{"formula": "RbNaTa2O6", "sg": "C2/m", "xc": "r2SCAN meta-GGA", "density [g/cm³]": 6.21, "decomposition energy (negative if stable) [meV per atom]": 49, "cohesive energy per atom [eV atom⁻¹]": 6.31}